Calculated properties

Formula & Case & Functional & Remark & Result \\
\hline
amorphous ternary oxide containing indium and gallium in a mole ratio of 1 to 2 & Ga atom (bonded to 5 O; to 6 O without the defect; 3.64 Å from the defect) at an O vacancy holding one H (charge -1; as H on metal; the missing O was bonded to 4 In; nearest metals In at 2.0 Å, In at 2.1 Å, In at 2.2 Å, In at 2.8 Å and Ga at 3.3 Å) & r2SCAN meta-GGA & such values missed their lab check; a learned potential made the glass; metals trap two of the electrons, and in HSE06 such forms are almost never as stable as charge +1 & ⁷¹Ga QCC (C_Q) -29.6 MHz; quadrupolar asymmetry parameter η$_Q$ 0.62 \\
reaction SiN(CH3)2* + H* → HN(CH3)2* + Si* on Si-terminated C49-TiSi2(021) (axes a < c < b) & - & rev-vdW-DF2 & this method missed its lab check; the saddle is only one stage's, and another may be higher; DFT didn't follow the whole path & activation energy relative to the separately adsorbed reactants 1.26 eV \\
clean Ru(0001) surface & reaction Ru(dmbd)(CO)3 → Ru(dmbd)(CO)2* + CO* (Ru(dmbd)(CO)3 = tricarbonyl(2,3-dimethylbutadiene)ruthenium) at a full inhibitor layer of (dimethylamino)trimethylsilane (bound by SiMe3(NMe2) → SiC5H14N* + ½ H2; 1.9 per nm²), 1.57 nm² cell, gas at 10 Pa & transition-state theory on optB88-vdW//r²SCAN+rVV10 & not checked against measurements; from a constrained structure, not a true saddle; the inhibitors move aside, over an unknown barrier; the rate leaves out the wait in a deeper state, so may be far too fast; the top may be a constrained point on the way into the layer; with estimated vibrations & log10 of the site-normalized net reaction rate in s⁻¹ at 150 °C, with competing channels neglected -8.9; log10 of the site-normalized net reaction rate in s⁻¹ at 250 °C, with competing channels neglected -7.7; log10 of the site-normalized net reaction rate in s⁻¹ at 350 °C, with competing channels neglected -6.8 \\
the reaction Ir(acac)* → Ir(CH3C(O)CHC(CH2)O)* + H* on Al/Ir-terminated IrAl(110) & acac: acetylacetonate & optB88-vdW//rev-vdW-DF2 & this method puts whole depositions too far uphill & reaction energy with each species adsorbed separately -0.40 eV \\
gaseous Mo(NMe2) & name: (dimethylamido)molybdenum & ωB97M-V//ωB97X-D3(BJ) & - & quartet-state electronic energy with respect to the sextet state 0.45 eV \\
amorphous In-Ga-Zn oxide (In:Ga:Zn = 4:2:3) & O atom (bonded to 1 In, 1 Ga and 1 Zn; 3.54 Å from the defect) at an O vacancy holding one H (charge +1; as H on metal; the missing O was bonded to 1 In, 1 Ga and 1 Zn; nearest metals Ga at 2.0 Å, Zn at 2.0 Å, In at 2.2 Å, In at 3.2 Å and In at 3.3 Å) & HSE06 on r²SCAN geometries & such values missed their lab check; a learned potential made the glass; includes a lasting rearrangement of the glass & electric quadrupole coupling constant C_Q of the O-17 nucleus 5.43 MHz \\
otherwise bare GaN(10$\bar{1}$0) & reaction CH3* + H* → CH4(g) (recombinative desorption) at two bonded surface atoms (Al-CH3 and N-H), 1.32 nm² cell & r²SCAN+rVV10 & - & Bader charge of the reacting Al atom at the transition state 2.49 e; Bader charge of the reacting N atom at the transition state -1.83 e; Bader charge of the reacting H atom at the transition state 0.32 e; Bader charge of the reacting C atom at the transition state -0.60 e \\
gas-phase dissociative electron attachment e⁻ + V(O)Me2 → V(O)Me + CH3⁻ & - & PBE0-D3(BJ)//ωB97X-D3(BJ) & not checked against measurements & reaction threshold energy from thermochemistry at 0 K 2.51 eV \\